* CuY<sub>3</sub>GeSe<sub>7</sub> (P6<sub>3</sub>, no. 173): HSE06 hybrid DFT ε<sub>∞</sub> 7.89, optical refractive index 2.81, birefringence 0.013, sub-gap reflectivity R 0.226, electronic dipole polarizability 46.9 Å³ per formula unit
* CuGe<sub>2</sub>P<sub>3</sub> (Cc, no. 9): r2SCAN meta-GGA ε<sub>∞</sub> 15.9, ionic permittivity 1.33, optical refractive index 3.99, birefringence 0.202, sub-gap reflectivity R 0.359, electronic dipole polarizability 22.8 Å³ per formula unit
* Mg<sub>2</sub>Y<sub>3</sub>Sb<sub>3</sub>O<sub>14</sub> (R-3m, no. 166): HSE06 hybrid DFT ε<sub>∞</sub> 3.62, optical refractive index 1.90, birefringence 0.003, sub-gap reflectivity R 0.097, electronic dipole polarizability 29.6 Å³ per formula unit
* GaHo<sub>3</sub>O<sub>6</sub> (Cmc2<sub>1</sub>, no. 36): r2SCAN meta-GGA ε<sub>∞</sub> 3.86, ionic permittivity 9.37, optical refractive index 1.97, birefringence 0.039, sub-gap reflectivity R 0.106, electronic dipole polarizability 15.1 Å³ per formula unit
* V<sub>5</sub>La<sub>4</sub>Si<sub>4</sub>O<sub>22</sub> (P-1, no. 2): r²SCAN+U and HSE06 ε<sub>∞</sub> 4.65, ionic permittivity 16.5, optical refractive index 2.16, birefringence 0.335, sub-gap reflectivity R 0.134, electronic dipole polarizability 54.6 Å³ per formula unit
* CrLiRbO<sub>4</sub> (P6<sub>3</sub>, no. 173): HSE06 hybrid DFT ε<sub>∞</sub> 2.63, optical refractive index 1.62, birefringence 0.003, sub-gap reflectivity R 0.056, electronic dipole polarizability 9.62 Å³ per formula unit
* BiCsO<sub>2</sub> (C2/c, no. 15): r2SCAN meta-GGA ε<sub>∞</sub> 3.62, ionic permittivity 8.06, optical refractive index 1.90, birefringence 0.286, sub-gap reflectivity R 0.097, electronic dipole polarizability 10.9 Å³ per formula unit
* TiLa<sub>4</sub>O<sub>4</sub>Se<sub>4</sub> (C2/m, no. 12): HSE06 hybrid DFT ε<sub>∞</sub> 6.07, optical refractive index 2.46, birefringence 0.457, sub-gap reflectivity R 0.179, electronic dipole polarizability 43.1 Å³ per formula unit
* Sr<sub>3</sub>BaO<sub>4</sub> (Pm-3m, no. 221): HSE06 hybrid DFT ε<sub>∞</sub> 3.46, optical refractive index 1.86, birefringence 0.000, sub-gap reflectivity R 0.090, electronic dipole polarizability 15.7 Å³ per formula unit
* BaSb<sub>2</sub>O<sub>4</sub> (C2/m, no. 12): HSE06 hybrid DFT ε<sub>∞</sub> 3.58, optical refractive index 1.89, birefringence 0.219, sub-gap reflectivity R 0.095, electronic dipole polarizability 16.0 Å³ per formula unit
* InCo<sub>4</sub>CuSe<sub>8</sub> (F-43m, no. 216): HSE06 hybrid DFT ε<sub>∞</sub> 12.1, optical refractive index 3.48, birefringence 0.000, sub-gap reflectivity R 0.307, electronic dipole polarizability 50.1 Å³ per formula unit
* TmP<sub>5</sub> (P2<sub>1</sub>/m, no. 11): HSE06 hybrid DFT ε<sub>∞</sub> 10.7, optical refractive index 3.28, birefringence 0.175, sub-gap reflectivity R 0.283, electronic dipole polarizability 21.8 Å³ per formula unit
* FeCuSr<sub>2</sub>O<sub>3</sub>S (P4/nmm, no. 129): r²SCAN and PBEsol+U ε<sub>∞</sub> 6.32, ionic permittivity 11.7, optical refractive index 2.51, birefringence 0.218, sub-gap reflectivity R 0.185, electronic dipole polarizability 18.1 Å³ per formula unit
* AgTaO<sub>5</sub>Se (Pbcm, no. 57): r2SCAN meta-GGA (remark: has imaginary modes) ε<sub>∞</sub> 4.35, optical refractive index 2.09, birefringence 0.093, sub-gap reflectivity R 0.124, electronic dipole polarizability 14.4 Å³ per formula unit, highest infrared-active longitudinal optical mode frequency 1020 cm⁻¹
* FeOF (P42/m): r²SCAN+U and HSE06 ε<sub>∞</sub> 4.00, ionic permittivity 9.34, optical refractive index 2.00, birefringence 0.205, sub-gap reflectivity R 0.111, electronic dipole polarizability 3.91 Å³ per formula unit
* FeKCl<sub>3</sub> (Pnma, no. 62): HSE06 hybrid DFT ε<sub>∞</sub> 2.93, optical refractive index 1.71, birefringence 0.043, sub-gap reflectivity R 0.069, electronic dipole polarizability 11.2 Å³ per formula unit
* SnAg<sub>2</sub>TeS<sub>2</sub> (Imm2, no. 44): r²SCAN and r²SCAN+rVV10 ε<sub>∞</sub> 9.24, ionic permittivity 3.07, optical refractive index 3.04, birefringence 0.284, sub-gap reflectivity R 0.255, electronic dipole polarizability 28.1 Å³ per formula unit
* CuMn2(PO4)2 (P-1): HSE06 hybrid DFT ε<sub>∞</sub> 3.05, optical refractive index 1.75, birefringence 0.128, sub-gap reflectivity R 0.074, electronic dipole polarizability 14.9 Å³ per formula unit
* ZnMgSeS (P3m1, no. 156): r2SCAN meta-GGA ε<sub>∞</sub> 4.92, ionic permittivity 2.93, optical refractive index 2.22, birefringence 0.051, sub-gap reflectivity R 0.143, electronic dipole polarizability 12.3 Å³ per formula unit
* FeSi-type OsSi (P213): r2SCAN meta-GGA ε<sub>∞</sub> 21.0, ionic permittivity 12.0, optical refractive index 4.58, birefringence 0.000, sub-gap reflectivity R 0.412, electronic dipole polarizability 5.59 Å³ per formula unit
* CaMg2(PO4)2 (P-3): r2SCAN meta-GGA ε<sub>∞</sub> 2.40, ionic permittivity 4.31, optical refractive index 1.55, birefringence 0.001, sub-gap reflectivity R 0.047, electronic dipole polarizability 13.2 Å³ per formula unit
* AlCuSrSe<sub>3</sub> (P2<sub>1</sub>/m, no. 11): HSE06 hybrid DFT ε<sub>∞</sub> 6.63, optical refractive index 2.58, birefringence 0.236, sub-gap reflectivity R 0.194, electronic dipole polarizability 20.8 Å³ per formula unit
* Sr<sub>3</sub>Ga<sub>3</sub>Ge<sub>2</sub>TaO<sub>14</sub> (P321, no. 150): HSE06 hybrid DFT ε<sub>∞</sub> 3.23, optical refractive index 1.80, birefringence 0.056, sub-gap reflectivity R 0.081, electronic dipole polarizability 31.8 Å³ per formula unit
* YBaSi<sub>4</sub>N<sub>7</sub> (P6<sub>3</sub>mc, no. 186): HSE06 hybrid DFT ε<sub>∞</sub> 4.71, optical refractive index 2.17, birefringence 0.001, sub-gap reflectivity R 0.136, electronic dipole polarizability 20.7 Å³ per formula unit